First-principles data

the gas-phase ion-pair formation e⁻ + BHCl2 → BHCl⁺ + Cl⁻ + e⁻ by PBE0-D3(BJ)//ωB97X-D3(BJ) (remark: not checked against measurements) -> thermochemical threshold at 0 K 9.35 eV
gas-phase ion-pair formation e⁻ + Al(EtCp) → Al⁺ + EtCp⁻ + e⁻ by CCSD(T)//ωB97X-D3(BJ) (remark: not checked against measurements) -> thermochemical threshold at 0 K 8.19 eV
gas-phase ion-pair formation e⁻ + SnMe3(GeH3) → SnMe2(GeH3)⁺ + CH3⁻ + e⁻ by B2GP-PLYP-D3(BJ)//ωB97X-D3(BJ) (remark: not checked against measurements) -> thermochemical threshold at 0 K 9.28 eV
the gas-phase dissociative electron attachment e⁻ + SiHClBr2 → SiHBr2⁻ + Cl by PBE0-D3(BJ)//ωB97X-D3(BJ) (remark: not checked against measurements) -> thermochemical threshold at 0 K 2.06 eV
gas-phase dissociative ionization e⁻ + Ge(OH)(dmamp) → Ge(dmamp)⁺ + OH + 2 e⁻, dmamp: 1-dimethylamino-2-methyl-2-propoxo by PBE0-D3(BJ)//ωB97X-D3(BJ) (remark: not checked against measurements) -> thermochemical threshold at 0 K 9.46 eV
the gas-phase dissociative electron attachment e⁻ + CrOBr → CrBr⁻ + O by PBE0-D3(BJ)//ωB97X-D3(BJ) (remark: not checked against measurements; a ground state's spin is unsure) -> thermochemical threshold at 0 K 3.32 eV
gas-phase dissociative ionization e⁻ + TiCpMe → TiCp⁺ + CH3 + 2 e⁻ by PBE0-D3(BJ)//ωB97X-D3(BJ) (remark: not checked against measurements) -> thermochemical threshold at 0 K 8.41 eV
gas-phase dissociative electron attachment e⁻ + GaF3(PMe3) → GaF2(PMe3) + F⁻ by PBE0-D3(BJ)//ωB97X-D3(BJ) (remark: not checked against measurements) -> thermochemical threshold at 0 K 2.27 eV
gas-phase ion-pair formation e⁻ + YMe2(OH) → YMe2⁺ + OH⁻ + e⁻ by CCSD(T)//ωB97X-D3(BJ) (remark: not checked against measurements) -> thermochemical threshold at 0 K 9.53 eV
CoH⁻ formation by electron attachment to gas-phase Co(O)H with loss of a neutral oxygen atom by B2GP-PLYP-D3(BJ)//ωB97X-D3(BJ) (remark: not checked against measurements; a ground state's spin is unsure) -> thermochemical threshold at 0 K 3.93 eV
gas-phase dissociative electron attachment e⁻ + MgMe(OH) → Mg(OH)⁻ + CH3 by r²SCAN-D4//ωB97X-D3(BJ) (remark: not checked against measurements) -> thermochemical threshold at 0 K 1.45 eV
gas-phase electron-impact dissociative ionization e + CClBrI2 → CClI2⁺ + Br + 2e by r²SCAN-D4//ωB97X-D3(BJ) -> thermochemical threshold at 0 K 9.61 eV
dipolar dissociation (DD) channel e⁻ + CH3I → H⁻ + [CH2I]⁺ + e⁻ (gas phase) by CCSD(T)//ωB97X-D3(BJ) (remark: not checked against measurements) -> thermochemical threshold at 0 K 11.81 eV
the gas-phase ion-pair formation e⁻ + AlCl2Br → AlClBr⁺ + Cl⁻ + e⁻ by PBE0-D3(BJ)//ωB97X-D3(BJ) (remark: not checked against measurements) -> thermochemical threshold at 0 K 9.05 eV
gas-phase dissociative electron attachment e⁻ + SiH3CH2SiH2Me → SiH2Me⁻ + CH2SiH3, parent molecule: 1,3-disilabutane by CCSD(T)//ωB97X-D3(BJ) (remark: not checked against measurements) -> thermochemical threshold at 0 K 2.67 eV
the gas-phase dissociative ionization e⁻ + Ga(acac) → Ga + acac⁺ (rearranged) + 2 e⁻, acac: acetylacetonato by PBE0-D3(BJ)//ωB97X-D3(BJ) (remark: not checked against measurements) -> thermochemical threshold at 0 K 12.62 eV